First-principles data

Crystal  Space group  Method  Result
Pd₃Sr₂GeSb₄  P4̄m2  r2SCAN  Ge quadrupolar coupling magnitude 49.0 MHz; maximum germanium nuclear quadrupole resonance (NQR) frequency 8.16 MHz
In₂Pd₅Hf  I4/mmm  r2SCAN  In quadrupolar coupling magnitude 119 MHz; maximum indium nuclear quadrupole resonance (NQR) frequency 19.9 MHz
MoTa₄Ti  C2/m  r2SCAN  Mo quadrupolar coupling magnitude 2.10 MHz; maximum molybdenum nuclear quadrupole resonance (NQR) frequency 0.627 MHz
NaNi4S2  Cmmm  r2SCAN  S quadrupolar coupling magnitude 1.77 MHz; maximum sulfur nuclear quadrupole resonance (NQR) frequency 0.886 MHz
AlPd₂La  Pnma  r2SCAN  Pd quadrupolar coupling magnitude 143 MHz; maximum palladium nuclear quadrupole resonance (NQR) frequency 38.7 MHz; main component Vzz of the EFG tensor at Al 2.15 ×10²¹ V/m²; (Vxx − Vyy)/Vzz at the Al site 0.03; Al quadrupolar coupling magnitude 7.62 MHz; maximum aluminum nuclear quadrupole resonance (NQR) frequency 2.29 MHz
BeO  Pm3̄n  r2SCAN  O quadrupolar coupling magnitude 1.23 MHz; maximum oxygen nuclear quadrupole resonance (NQR) frequency 0.368 MHz
AlZnIr₂Co₂Hf₂  P4̄m2  r2SCAN  Zn quadrupolar coupling magnitude 0.590 MHz; maximum zinc nuclear quadrupole resonance (NQR) frequency 0.158 MHz; main component Vzz of the EFG tensor at Al -0.08 ×10²¹ V/m²; (Vxx − Vyy)/Vzz at the Al site 0.81; Al quadrupolar coupling magnitude 0.269 MHz; maximum aluminum nuclear quadrupole resonance (NQR) frequency 0.073 MHz
C₅H₅NO₃S  P2₁/c  r2SCAN+rVV10  S quadrupolar coupling magnitude 1.92 MHz; maximum sulfur nuclear quadrupole resonance (NQR) frequency 1.09 MHz
CuSrBr₃  Pna2₁  r2SCAN+rVV10  Cu quadrupolar coupling magnitude 48.2 MHz; maximum copper nuclear quadrupole resonance (NQR) frequency 24.1 MHz
CeHO  R3̄m  r2SCAN  H quadrupolar coupling magnitude 0.0048 MHz; maximum hydrogen nuclear quadrupole resonance (NQR) frequency 0.0044 MHz
Ca2ZnAl  P4/mmm  r2SCAN  Zn quadrupolar coupling magnitude 2.80 MHz; maximum zinc nuclear quadrupole resonance (NQR) frequency 0.839 MHz; main component Vzz of the EFG tensor at Al 1.15 ×10²¹ V/m²; (Vxx − Vyy)/Vzz at the Al site 0.00; Al quadrupolar coupling magnitude 4.06 MHz; maximum aluminum nuclear quadrupole resonance (NQR) frequency 1.22 MHz
NaLa(SeO4)2  P-1  r2SCAN  La quadrupolar coupling magnitude 56.2 MHz; maximum lanthanum nuclear quadrupole resonance (NQR) frequency 11.3 MHz